Computed values

compound, space group, case, functional, remark, EA [eV]
ZrMoSe4, Cm, "sheet, 1 layer", r2SCAN+D3(BJ), -, 5.63
IrP2, P21/c, "(010) surface, 5.8 Å film", rev-vdW-DF2, -, 4.94
SrSnS2, No. 11, "(001)-oriented surface, 11.8 Å slab", vdW-DF2, -, 2.52
NbS2H, -, "Se substituting for S in a sheet, 1 in 18", r2SCAN, doubtful, 4.38
In2PSb, No. 8, "(010)-oriented surface, 8.8 Å slab", r2SCAN, -, 3.74
Al2BP3, No. 44, "(100)-oriented surface, 7.2 Å slab", mTASK, -, 4.07
SrZnF4, No. 88, "(001)-oriented surface, 5.8 Å slab", HSE06, -, 2.30
Mg2Al2S2Se3, -, sheet, GAM, -, 3.08
Gd2O2Te, I4/mmm, "(101) surface, 11.2 Å film", EV93, -, 1.43
PtSe2Br2, -, "neutral vacant bromine site (Va(Br)) in a sheet, 20-atom supercell", r2SCAN, doubtful, 6.04
Cd6SSe5, No. 157, "(10-10)-oriented surface, 6.4 Å slab", PBEsol, -, 4.08
NaLiBe2P2, P-3m1, "(11-20) surface, 3.6 Å film", MS1, -, 1.99
scandium(III) sulfide (Sc2S3), No. 15, "(010)-oriented surface, 5.4 Å slab", HSE06, -, 3.32
In2Al3As5, Cm, "(010) surface, 8.3 Å film", LDA, -, 4.26
CsHg2GaTe4, I222, "(001) surface, 4.7 Å film", HSE06, -, 2.87
LiCaCoH6, No. 216, "(110)-oriented surface, 9.4 Å slab", TASK, -, 2.17